{"compound": "an O vacancy near the interface of monoclinic ZrO2(001) on amorphous SiO2", "system": "0.6 Å into the amorphous SiO2 from interface 2, at a site bonded to 1 Si + 1 Zr", "method": "HISS", "remark": "one site in one model; a metastable level in HSE06; not converged with the cell's size; the same calculation in HSE06 missed its lab check", "E_t − E_V (+2/+1, m-ZrO₂) [eV]": 4.79}